{"compound": "NbTi3Si3Ge", "space_group": "Pm", "method": "r2SCAN+SOC", "remark": "doubtful: it includes the strain energy of another functional's geometry", "formation energy from the elements [eV per atom]": -0.46}